Calculated properties

*MoO2I2 → *MoO2I + *I on Mo(321) predosed with hydrogen to 10.8 atoms nm⁻², slab area 1.11 × 10⁻¹⁴ cm² per cell by optB88-vdW//rev-vdW-DF2 (remark: the same calculation in rev-vdW-DF2 missed its lab check on clean surfaces' barriers; the layer rearranges into a higher form than its reference, and a lower one may exist) → apparent activation energy relative to the gas-phase reactant -4.88 eV, difference in gas-referenced transition-state energy between the covered and clean surfaces (covered − clean) 1.82 eV
reaction RhCp(CO)2* → Rh(CO)2* + (Cp)* on Rh(100) by rev-vdW-DF2 (remark: this method missed its lab check) → apparent activation energy relative to the gas-phase reactant -3.85 eV
Ir(acac)(CO)2* → Ir(CO)2* + acac* on Ir(211)/CO (7.7 CO per nm²), 1.82 nm² cell, acac: acetylacetonate by rev-vdW-DF2 (remark: this method missed its lab check on clean surfaces' barriers) → apparent activation energy relative to the gas-phase reactant -1.78 eV, difference in gas-referenced transition-state energy between the covered and clean surfaces (covered − clean) 2.52 eV
bond-breaking step CH3CH(CH3)OH* → CH3C(CH3)OH* + hydrogen adatom on ruthenium (0001) with a preadsorbed CO density of 9.8 nm⁻², slab area 1.02 × 10⁻¹⁴ cm² per cell by rev-vdW-DF2 (remark: this method missed its lab check on clean surfaces' barriers; the barrier may be too high, as the path starts above the reactants' lowest state; the barrier may be too low, as DFT didn't follow the whole path; any barrier to entering the layer is left out) → apparent activation energy relative to the gas-phase reactant 0.07 eV